Computed values

compound	system	theory	remark	result
Ni(acac)2* + O* → Ni(acac)* + CH3C(O)2CHC(CH3)O* on Ni(111)	acac: acetylacetonate	RPBE//rev-vdW-DF2	-	activation barrier from reactants adsorbed at infinite separation 1.34 eV
Si/Ti co-substituted Pca2₁ ZrO2 (Si on 3.12% of cation sites, Ti on 3.12% of cation sites)	stress-free, one quasi-random Zr30SiTiO64 cell, single domain, axis 1 the long one and 3 along the polarization as counted from fluorite	HSE06	not checked against measurements; the polar phase is strongly distorted	31 component of the piezoelectric stress tensor e -1.48 C/m2; 32 component of the piezoelectric stress tensor e -1.87 C/m2; 15 component of the piezoelectric stress tensor e -0.23 C/m2; 24 component of the piezoelectric stress tensor e 1.07 C/m2
carbon-doped oxide (SiCOH) with one CH3 per Si (amorphous Si22C22O33H66 model)	reaction Si-CH3 + CH3OH → Si-OCH3 + CH4 of one molecule with one Si-CH3 bond, at one 1.86 Å bond picked as typical, with the attacked Si bonded to 2 O and 2 C, and the leaving C to 3 H and 1 Si at angles of 110°, 111° and 112° to the bond	PBE0-D3(BJ) on r²SCAN+rVV10 geometries	barely checked against measurements; the glass is a bond-switching model; probably about 0.2 eV too low, to judge by coupled cluster on molecules	energy of the activated complex relative to the free gas and the bare glass 2.09 eV; transition-state energy above the molecule's lowest state beside the bond 2.28 eV
Si-N bond scission by aqueous HF in Si(NH2)3-NH2 (a model cluster for Si3N4)	1 further explicit water, etchant at 1 mol/L, associative path	ωB97M-V/SMD//B3LYP-D4	this method missed its lab check; the change with temperature is unreliable; ωB97M-V's Si-N barriers are far below those from measured etch rates	activation free energy at 80 °C (largest rise from the reactants or any earlier minimum) 20.7 kJ/mol; log₁₀(k_TST/s⁻¹) per bond (80 °C, [etchant] = 1 M) 9.8